| Crystal | Space group | Theory | Result |
|---|---|---|---|
| ordered Zr2In0.5Ga0.5C | #187 | r²SCAN | N_4d(E_F) of Zr in states/(eV·Zr atom) 0.44; N_5s(E_F) of In in states/(eV·In atom) 0.032; N_5p(E_F) of In in states/(eV·In atom) 0.14; N_4s(E_F) of Ga in states/(eV·Ga atom) 0.025; N_4p(E_F) of Ga in states/(eV·Ga atom) 0.15; N_2p(E_F) of C in states/(eV·C atom) 0.035 |
| NbVMo2 | #51 | r²SCAN | N_4d(E_F) of Nb in states/(eV·Nb atom) 0.38; N_3d(E_F) of V in states/(eV·V atom) 0.63; N_4d(E_F) of Mo in states/(eV·Mo atom) 0.51 |
| BaIrPdGe2 | I-4m2 | r²SCAN | N_5d(E_F) of Ba in states/(eV·Ba atom) 0.49; N_5d(E_F) of Ir in states/(eV·Ir atom) 0.56; N_4d(E_F) of Pd in states/(eV·Pd atom) 0.29; N_4s(E_F) of Ge in states/(eV·Ge atom) 0.032; N_4p(E_F) of Ge in states/(eV·Ge atom) 0.37 |
| ZrNiIrZn | #119 | r²SCAN | N_4d(E_F) of Zr in states/(eV·Zr atom) 0.46; N_3d(E_F) of Ni in states/(eV·Ni atom) 0.25; N_5d(E_F) of Ir in states/(eV·Ir atom) 0.18; N_3d(E_F) of Zn in states/(eV·Zn atom) 0.009 |
| Ir2P | #225 | r²SCAN | N_5d(E_F) of Ir in states/(eV·Ir atom) 0.26; N_3p(E_F) of P in states/(eV·P atom) 0.10 |
| Hf3PdAl3Si2 | #189 | r²SCAN | N_5d(E_F) of Hf in states/(eV·Hf atom) 1.23; N_4d(E_F) of Pd in states/(eV·Pd atom) 0.20; N_3p(E_F) of Al in states/(eV·Al atom) 0.19; N_3p(E_F) of Si in states/(eV·Si atom) 0.17 |
| La2MgRhO6 | #2 | r²SCAN | N_5d(E_F) of La in states/(eV·La atom) 0.052; N_4f(E_F) of La in states/(eV·La atom) 0.017; N_4d(E_F) of Rh in states/(eV·Rh atom) 1.59; N_2p(E_F) of O in states/(eV·O atom) 0.19 |
| CrCo2Pt3 | Cmmm | r²SCAN | N_3d(E_F) of Cr in states/(eV·Cr atom) 0.81; N_3d(E_F) of Co in states/(eV·Co atom) 0.49; N_5d(E_F) of Pt in states/(eV·Pt atom) 0.31 |
| Ba12Pd5O2 | #12 | r²SCAN | N_5d(E_F) of Ba in states/(eV·Ba atom) 0.42; N_4d(E_F) of Pd in states/(eV·Pd atom) 0.042; N_2p(E_F) of O in states/(eV·O atom) 0.056 |
| TaNbWRu | #216 | r²SCAN | N_5d(E_F) of Ta in states/(eV·Ta atom) 0.19; N_4d(E_F) of Nb in states/(eV·Nb atom) 0.27; N_5d(E_F) of W in states/(eV·W atom) 0.27; N_4d(E_F) of Ru in states/(eV·Ru atom) 0.25 |
| Ti3CSe3 | #11 | r²SCAN | N_3d(E_F) of Ti in states/(eV·Ti atom) 0.54; N_2p(E_F) of C in states/(eV·C atom) 0.023; N_4p(E_F) of Se in states/(eV·Se atom) 0.10 |
| Y3Cu2Ge3 | #63 | r²SCAN | N_4d(E_F) of Y in states/(eV·Y atom) 0.57; N_3d(E_F) of Cu in states/(eV·Cu atom) 0.093; N_4s(E_F) of Ge in states/(eV·Ge atom) 0.017; N_4p(E_F) of Ge in states/(eV·Ge atom) 0.23 |
| YHf2Ir2 | #139 | r²SCAN | N_4d(E_F) of Y in states/(eV·Y atom) 1.04; N_5d(E_F) of Hf in states/(eV·Hf atom) 0.80; N_5d(E_F) of Ir in states/(eV·Ir atom) 0.21 |
| Y2Ni3PtSi4 | P-4m2 | r²SCAN | N_4d(E_F) of Y in states/(eV·Y atom) 0.52; N_3d(E_F) of Ni in states/(eV·Ni atom) 0.39; N_5d(E_F) of Pt in states/(eV·Pt atom) 0.35; N_3p(E_F) of Si in states/(eV·Si atom) 0.26 |
| ScZr2Ru | #99 | r²SCAN | N_3d(E_F) of Sc in states/(eV·Sc atom) 0.49; N_4d(E_F) of Zr in states/(eV·Zr atom) 0.77; N_4d(E_F) of Ru in states/(eV·Ru atom) 0.21 |
| HfAg2Zn3 | #191 | r²SCAN | N_5d(E_F) of Hf in states/(eV·Hf atom) 0.87; N_4d(E_F) of Ag in states/(eV·Ag atom) 0.052; N_3d(E_F) of Zn in states/(eV·Zn atom) 0.006 |